DFT results

Mg at the Cu Σ3 (112)[1$\bar{1}$0] symmetric tilt GB (fcc), solute swapped for a Cu atom 1.1 Å from the plane of the boundary, one per 0.63 nm² of boundary area by r²SCAN (remark: this method missed its lab check) → dopant or impurity segregation energy, bulk Cu substitutional site as zero (negative if trapped) 0.03 eV